formula  case  functional  shortest Fe-I distance [Å]
gaseous FeI3⁺  quintet, rearranged, cation of: iron triiodide  ωB97X-D3(BJ)  2.396